Task: estimate the r2SCAN+rVV10 with HSE06 band edges result for oxygen at the arsenic position in SrCaMgSbAs in Cmc2₁, No. 36 (in the growth that favours it most).
Answer: ΔEf(q = +1) with the Fermi energy at the VBM 1.70 eV, ΔEf(q = 0) with the Fermi energy at the VBM 2.81 eV, ΔEf(q = -1) with the Fermi energy at the VBM 4.13 eV, ΔEf(q = -2) with the Fermi energy at the VBM 5.74 eV and ΔEf(q = -3) with the Fermi energy at the VBM 7.99 eV